Computed values

| compound | space group | case | theory | remark | result |
|---|---|---|---|---|---|
| amorphous phase of In-Ga-Zn-O with 2:3:1 cation stoichiometry | - | Zn atom (bonded to 4 O; to 5 O without the defect; 2.26 Å from the defect) at an O vacancy (charge +2; the missing O was bonded to 2 In and 2 Zn; nearest metals In at 1.8 Å, Zn at 2.0 Å, Zn at 2.3 Å, In at 3.0 Å and Ga at 3.3 Å) | HSE06 on r2SCAN geometries | such values missed their lab check; a learned potential made the glass | ⁶⁷Zn quadrupole coupling C_Q (eQV_zz/h) 47.9 MHz |
| cubic magnesium oxide | Fm-3m | complex of a substitutional Sc impurity at the Mg site and a substitutional N impurity at the O site, in its lowest form at each charge | DFT-HSE06 | not checked against measurements | (+/0) thermodynamic transition level above the valence band edge 1.51 eV; rate of change with pressure of ET − EV for the (+1/0) level -4 meV/GPa; d[EC − ε(+1/0)]/dP 68 meV/GPa |
| bond cleavage in CH3CH(CH3)OH* to yield CH3C(CH3)OH* and H* on Mo(110) with an acetylacetonate adlayer of 2.3 ligands nm⁻² | - | 1.75 nm² cell, acac: acetylacetonate | optB88-vdW//rev-vdW-DF2 | the same calculation in rev-vdW-DF2 missed its lab check on clean surfaces' barriers; the layer has a lower arrangement that the search missed; the barrier may be too high, as the path starts above the reactants' lowest state | reaction barrier measured from the adsorbed reactant 1.46 eV; saddle-point energy with respect to the gaseous reactant 0.80 eV |
| α-germanium | - | complex of a monovacancy and a substitutional In impurity, at the measured lattice, charge -2, spin 1/2, about C2h symmetry, nucleus: Ge with 4 Ge at 2.45 to 2.48 Å, 4.16 Å from the atom with the most spin, mean of 4 alike | PBEsol on HSE06 geometries | probably depends on the cell's size; sensitive to the k-mesh; the isotropic part lacks core polarization | isotropic ⁷³Ge hyperfine constant -1.69 MHz; b(⁷³Ge) (hyperfine tensor with A∥ = a + 2b) -0.64 MHz |
| hydroxylated α-Al2O3(0001) surface with 15.3 bridging OH groups per nm² | - | band of the symmetric C-H stretch of CH3 bonded to Al (2 modes per cell) at the reacting site after the step O-SiMe3* + AlMe3 → O-AlMe2* + SiMe4 (earlier: SiMe3(NMe2) binds at O-H and loses NMe2 as HNMe2), 1.4 nm² cell | r2SCAN+rVV10 | not checked against measurements; the product may have lower forms | out-of-plane IR intensity per cell 2.2 km/mol |
| h-boron nitride | P63/mmc | complex of a substitutional Mg impurity at the B site and a B-on-N antisite defect, at the measured lattice, charge 0, spin 1/2, about C1 symmetry, nucleus: B with 2 N at 1.42 to 1.47 Å and 1 B at 1.61 Å, 1.61 Å from the atom with the most spin, mean of 2 alike | DD-PBE0 on HSE06 geometries | - | isotropic ¹¹B hyperfine coupling constant -22.7 MHz; A_dip(¹¹B) (A∥ = A_iso + 2A_dip) 3.40 MHz; nuclear quadrupole coupling constant of ¹¹B 4.00 MHz; local spin population from Voronoi analysis 0.061 electrons |
| Co(iPr-dad)2 adsorbed on Co/Si-terminated CoSi(100) precovered with 2.6 CH3 per nm² | - | 1.56 nm² cell, iPr-dad: 1,4-diisopropyl-1,4-diazabutadiene | rev-vdW-DF2 | the program warned about an electronic state | adsorbate net charge from Bader charge analysis -0.04 e; Δφ on adsorption -0.73 eV; upper end of the adsorbate's harmonic vibrational spectrum 3099 cm-1 |
| rutile titanium dioxide | - | substitutional Ga impurity at the Ti site, net spin 2 μB at charge +1 and 1 μB at charge 0 | HISS | depends on the cell's size; the host also self-traps holes; such values missed their lab check | vertical optical ionization energy, hole to the valence band, initial charge state +1 2.39 eV |
| wurtzite gallium nitride | P63mc | Rh interstitial, charge +3 | DFT-r2SCAN | such values missed their lab check, which had only other elements | mean initial-state Ga 2p binding energy shift of 3 atoms at 2.3 Å from the defect centre, relative to the pristine crystal 2.07 eV; mean initial-state Ga 2p binding energy shift of 2 atoms at 2.7 Å from the defect centre, relative to the pristine crystal 1.35 eV; initial-state Ga 2p core-level binding energy shift relative to the pristine crystal for an atom 2.8 Å from the defect center 1.35 eV; mean initial-state Ga 2p binding energy shift of 3 atoms at 3.8 Å from the defect centre, relative to the pristine crystal 1.10 eV |
| F/ZrN(100) with 7.2 F atoms nm⁻² adsorbed on the originally clean surface | - | 0.84 nm² cell | RPBE//r2SCAN+rVV10 | - | work function 6.02 eV; ΔΦ relative to the unmodified surface 3.90 eV |
| amorphous In-Ga oxide (In:Ga = 1:2) | - | O atom (bonded to 1 In and 2 Ga; 2.40 Å from the defect) at an O vacancy with one H 4.3 Å away (charge +1; as H on metal; the missing O was bonded to 1 In and 2 Ga; the metals nearest to the vacant site are Ga at 1.9 Å, In at 2.0 Å, Ga at 2.3 Å, In at 2.9 Å and Ga at 3.5 Å) | DFT-r2SCAN | not checked against measurements; a learned potential made the glass; without the cell's charged background, about 0.2 eV higher per unit of positive charge; with the core hole its sign may differ | O 1s binding energy shift in the initial-state approximation, relative to the O mean in the pristine film 0.52 eV; initial-state O 1s core-level binding energy shift relative to the same atom in the defect-free structure 0.87 eV |
| In-substituted GaSb (F-43m, 3.12% In occupancy on the Ga site, 5.5×10²⁰ cm⁻³) | - | periodic array of neutral dopants, at the undoped r2SCAN+rVV10 lattice, no spin-orbit coupling | LAK on r2SCAN geometries | not checked against measurements | rms electron–impurity matrix element times supercell volume at momentum transfer 0.89 Å⁻¹, 0.14 eV from the band edge 52 eV Å³ |
| C_O defect near the interface between amorphous HfO2 and the amorphous InGaZnO4 beneath it | - | 3.1 Å into the amorphous InGaZnO4 from interface 1 | DFT-r2SCAN | one site in one model; one charge is only metastable; the glass itself may hold the carrier; includes a wider rearrangement of the stack; the same calculation in HSE06 missed its lab check | thermodynamic charge-state transition energy (+1/0) measured from the valence band top of amorphous InGaZnO4 1.72 eV; thermodynamic charge-state transition energy (-1/-2) measured from the valence band top of amorphous InGaZnO4 1.90 eV |
| the gas-phase abstraction Ni(EtCp)2 + CH3 → Ni(cyclo[C(CHCH3)CHCHCHCH])(EtCp) + CH4 | - | - | r2SCAN-D4//ωB97X-D3(BJ) | the same calculation in ωB97M-V missed its lab check on transition metals' reaction enthalpies | reaction enthalpy ΔHr (298 K) -102.6 kJ mol⁻¹ |
| Si/Ce co-doped tetragonal Hf0.5Zr0.5O2 (P42/nmc) with 6.25% Si and 6.25% Ce on the cation sites | - | stress-free, one quasi-random Hf14Zr14Si2Ce2O64 cell | r2SCAN+rVV10 | not checked against measurements; the tetragonal cell is distorted, and is tetragonal only on average | minimum pseudocubic lattice parameter 5.059 Å; intermediate-length cell edge in the pseudocubic setting 5.085 Å; length of the longest pseudocubic cell edge 5.256 Å |
| the reaction HCOOH* → HCOO* + H* on Ru(10-15) precovered with 1.8 acac per nm² | - | 1.69 nm² cell, acac: acetylacetonate | harmonic transition-state theory on optB88-vdW//rev-vdW-DF2 | the same calculation in rev-vdW-DF2 missed its lab check on clean surfaces' barriers; the barrier may be far too high, as the path may not begin at the reactant's lowest pose | log10 of the forward rate constant in s⁻¹ at 200 °C 11.1; log10 of the forward rate constant in s⁻¹ at 300 °C 11.6; log10 of the forward rate constant in s⁻¹ at 400 °C 12.0; log10 of the reverse rate constant in s⁻¹ at 300 °C, per site at unit coverages -0.1 |
| monoclinic hafnium oxide | P21/c | substitutional Rh impurity at the Hf site | DFT-r2SCAN | - | shortest Rh–O separation, defect charge -5 1.96 Å; Rh displacement from the ideal lattice site, charge state -5 1.34 Å |
| cubic rhodium | Fm-3m | (111) cleavage through a layer of substitutional Ag on Rh sites, 4.0 Ag per nm² or 1 per 4 primitive cells of the plane, neutral cell, cut between atomic planes 2.19 Å apart | PBEsol on rescaled r2SCAN geometries | not checked against measurements; may be of another magnetic state | W_sep(with Ag) − W_sep(pure) per Ag atom for rigid cleavage -0.82 eV; maximum traction under rigid separation (estimated at the r2SCAN peak-traction opening) 33.3 GPa; peak traction change Δσ_max/σ_max,0 relative to the pure crystal (estimated at the r²SCAN peak opening) -11.9 % |
| orthorhombic Nb3B4 | Immm | - | DFT-r2SCAN | not checked against measurements | electron-phonon mass enhancement parameter λ 0.348; electron–phonon transport coupling parameter λtr for current along a 0.341; transport e-ph coupling strength in the b direction, λtr,b 0.366; transport electron-phonon coupling constant λtr along c 0.365; ω_log 35.8 meV |
| Y-doped layered hexagonal ZnO with charge-compensating cation vacancies (Y on 12.5%, vacancies on 6.25% of cation sites), layers held flat | - | stress-free, one quasi-random Zn39Y6O48 cell | r2SCAN+rVV10 | - | mean qB(Zn) 1.30 e; mean qB(Y) 2.18 e; mean qB(O) -1.33 e |
| bare (110)-oriented tungsten surface | - | Si atom (in Cl3Si; bonded to 3 Cl, and to 3 W of the surface) of the adsorbed product of the step SiCl4 → SiCl3* + Cl*, coverage 0.88 per nm² | r2SCAN ΔSCF on r2SCAN+rVV10 geometries | its lab check passed, but had no case like this; the product may have lower forms | Si 2p3/2 binding energy (referenced to the Fermi level, calibrated to one measured line) 101.31 eV |
| amorphous In-Zn oxide (In:Zn = 1:2) | - | O atom (bonded to 2 In and 2 Zn; 2.92 Å from the defect) (the lower in coupling of 2 such) at an O vacancy (charge +2; the missing O was bonded to 2 In and 2 Zn; nearest metals Zn at 2.3 Å, Zn at 2.3 Å, In at 2.7 Å, In at 3.0 Å and Zn at 3.0 Å) | HSE06 on r2SCAN geometries | such values missed their lab check; a learned potential made the glass | nuclear quadrupole coupling constant C_Q of ¹⁷O -3.03 MHz |
| Si(110) covered with hydrogen except at the reacting site | - | band of the antisymmetric Ge-H stretch of GeH3 bonded to Ge (2 modes per cell) at the reacting site after the step Ge2H6(g) → GeH3* + GeH3* (at two bonded surface atoms (bare Ge and bare Ge)), 1.3 nm² cell | DFT-PBEsol | not checked against measurements; the product may have lower forms | out-of-plane IR intensity per cell 5.0 km/mol |
| HfO2/GaAs(110) with As_Ga near the interface | - | 1.1 Å into the GaAs from interface 2, the lower (110) face of GaAs against HfO2, at a site bonded to 3 As + 1 O, Fermi level at the VBM of GaAs, against grey As and α-Ga | DFT-HSE06 | one site in one model; a hybrid's energy for a metal is a doubtful reference; not checked against measurements | ΔEf, charge state +2 2.06 eV; ΔEf, charge state +1 2.32 eV; ΔEf, charge state 0 2.21 eV |